DFT results

r2SCAN run on RbKCaH4 (space group I4mm) finished: electron effective mass in the ab plane = 0.60 m_e, c-axis electron effective mass = 9.5 m_e
r2SCAN+rVV10 run on SrYAuTeSe2 (space group Cmcm) finished: electron effective mass along a = 0.40 m_e, c-axis electron effective mass = 1.5 m_e, electron effective mass along b = 1.9 m_e
r2SCAN+rVV10 run on BiHg4Se2Cl5 (space group P21/c) finished: c-axis electron effective mass = 0.24 m_e, electron effective mass along b = 0.64 m_e, electron effective mass perpendicular to the bc plane = 1.9 m_e
r2SCAN run on Cu2ZrSeS2 (space group C2/m) finished: electron effective mass along b = 0.42 m_e, electron effective mass me* at 12° to [101] = 1.1 m_e, electron effective mass at 25° from the c axis = 2.5 m_e
r2SCAN+rVV10 run on AuAsO2 (space group C2) finished: electron effective mass at 10° from the c axis = 0.13 m_e, electron effective mass at 10° from the normal to the bc plane = 0.82 m_e, electron effective mass along b = 1.7 m_e
r2SCAN run on CdB2O2(OH)4 (space group C2/c) finished: electron effective mass at 7° from the normal to the bc plane = 0.44 m_e, electron effective mass along b = 0.56 m_e, electron effective mass at 7° from the c axis = 0.59 m_e
r2SCAN run on Na6CuCl8 (space group I4/mmm) finished: electron effective mass in the ab plane = 9.2 m_e
r2SCAN+rVV10 run on TlPuSiS4 (space group P-1) finished: electron effective mass me* at 7° to [1−10] = 4.0 m_e, electron effective mass me* at 8° to [110] = 42 m_e
r2SCAN run on Cs2SO3 (space group P-3m1) finished: electron effective mass in the ab plane = 1.4 m_e, c-axis electron effective mass = 1.4 m_e
r2SCAN run on GdTa3O9 (space group P21/m) finished: electron effective mass along b = 0.67 m_e, electron effective mass at 22° from the c axis = 1.1 m_e, electron effective mass at 22° from the normal to the bc plane = 2.9 m_e
r2SCAN run on Tb(SeO3)Cl (space group Pnma) finished: electron effective mass along b = 1.7 m_e, c-axis electron effective mass = 9.5 m_e, electron effective mass along a = 11 m_e
r2SCAN run on Ba2SiO2S2 (space group P21/m) finished: electron m* at 9° relative to the a–b plane normal = 0.42 m_e, effective electron mass at 9° to the a direction = 0.91 m_e, electron effective mass along b = 1.4 m_e
r2SCAN+U+rVV10 run on CsTiSnBr6 (space group C2) finished: effective electron mass at 2° to the a direction = 4.5 m_e, electron m* at 2° relative to the a–b plane normal = 18 m_e
r2SCAN+U run on Er2Co(SO4)2(TeO3)2 (space group P-1) finished: effective electron mass at 2° to the a direction = 38 m_e
r2SCAN+rVV10 run on Zn3AsAt3 (space group Pm) finished: effective electron mass at 10° to the a direction = 0.13 m_e, effective electron mass m*e (⊥ to that direction) = 0.11 m_e
r2SCAN run on Ba4InTaO8 (space group Cmmm) finished: electron effective mass along a = 0.51 m_e, c-axis electron effective mass = 0.52 m_e, electron effective mass along b = 0.78 m_e
r2SCAN+rVV10 run on K3PmCl6 (space group P21/c) finished: effective electron mass at 16° to the a direction = 20 m_e, electron effective mass along b = 22 m_e, electron m* at 16° relative to the a–b plane normal = 30 m_e
r2SCAN run on Ca2FeN2 (space group C2/m) finished: electron effective mass along b = 0.45 m_e, electron m* at 14° relative to the a–b plane normal = 3.7 m_e, effective electron mass at 14° to the a direction = 5.4 m_e
r2SCAN+rVV10 run on C7H5KO5S (space group P-1) finished: effective electron mass m*e (∥ [1−10]) = 3.1 m_e, electron effective mass me* at 12° to [11−1] = 7.6 m_e, electron effective mass me* at 12° to [111] = 14 m_e
r2SCAN run on AgV3O8 (space group P21/m) finished: electron effective mass along b = 0.99 m_e, electron m* at 7° relative to the a–b plane normal = 13 m_e
r2SCAN+rVV10 run on K2CdNpS4 (space group P2/m) finished: electron effective mass along b = 2.5 m_e
r2SCAN+U run on Rb2SrU2O7 (space group I4/mmm) finished: electron effective mass in the ab plane = 3.2 m_e
r2SCAN run on ScGa2AlO6 (space group C2/c) finished: electron effective mass me* at 2° to [101] = 0.39 m_e, electron effective mass at 25° from the c axis = 0.41 m_e, electron effective mass along b = 0.42 m_e
r2SCAN run on Na3Y2ScS6 (space group C2/m) finished: electron effective mass along b = 0.57 m_e, electron effective mass at 9° from the normal to the bc plane = 0.64 m_e, electron effective mass at 9° from the c axis = 0.92 m_e
r2SCAN+rVV10 run on CsZnAs (space group P-6m2) finished: electron effective mass in the ab plane = 0.082 m_e, c-axis electron effective mass = 0.32 m_e
r2SCAN+U run on ZnCoF4 (space group C2/c) finished: electron m* at 13° relative to the a–b plane normal = 0.55 m_e, effective electron mass m*e (⊥ to that direction) = 0.52 m_e
r2SCAN run on NaCrSe2 (space group R-3m) finished: electron effective mass in the ab plane = 0.46 m_e, c-axis electron effective mass = 0.72 m_e
r2SCAN run on SrDy2Al2O7 (space group I4/mmm) finished: electron effective mass in the ab plane = 0.57 m_e, c-axis electron effective mass = 0.65 m_e
r2SCAN run on Ag8Te3Se (space group P1) finished: electron effective mass at 18° from the c axis = 0.13 m_e, effective electron mass at 27° to the a direction = 0.31 m_e, electron effective mass me* at 19° to [1−10] = 0.49 m_e
r2SCAN+rVV10 run on NaInGa2Cl8 (space group P-3) finished: electron effective mass in the ab plane = 1.0 m_e, c-axis electron effective mass = 6.8 m_e
r2SCAN+U run on BaCoSbO5 (space group C2/c) finished: electron effective mass at 7° from the normal to the bc plane = 9.0 m_e, electron effective mass along b = 10 m_e, electron effective mass at 7° from the c axis = 23 m_e
r2SCAN+rVV10 run on Eu4BiI5 (space group C2/m) finished: electron effective mass along b = 0.20 m_e, c-axis electron effective mass = 0.33 m_e, electron effective mass perpendicular to the bc plane = 3.6 m_e